Computed values

* Ga8HfMn3 (space group P3m1, #156), external pressure of 6 GPa: rSCAN magnetic moment 0.89 μB per atom
* Nb8Ru (space group I4/mmm, #139), -1% uniaxial deformation along [100]: PBEsol density of states within about 0.2 eV of the Fermi level 0.912 states/eV per atom, energy relative to the unstrained cell 1.137 meV/atom, uniaxial stress, positive in tension -2.224 GPa
* ordered In0.5Al0.5Sb0.5As0.5 (space group P3m1, #156): HSE06 volume 28.8 Å³ per atom
* Mo3Ta3W2 (space group Immm, #71), +2.4% uniaxial deformation along [010]: EAM (force field) energy relative to the unstrained cell 8.252 meV/atom, uniaxial stress, positive in tension 6.712 GPa
* InSb2Se4 (space group Cm, #8), Cm ordering: optB88-vdW (remark: doubtful: it includes the strain energy of another functional's geometry) energy relative to the C2/m order with 40% unlike pairs 4.042 meV/atom
* Na2TeCl4Br2 (space group I4/mmm): PET-OMAD-S (machine-learned potential) volume 28.7 Å³ per atom
* Ba2Fe3O8Y (space group P4/mmm, #123), -2.25% (100) biaxial strain, out-of-plane dimension fixed: r2SCAN magnetic moment 1.01 μB per atom
* AgTaO3 (space group C2/m), at 3 GPa: r2SCAN-L electron effective mass 0.53 electron masses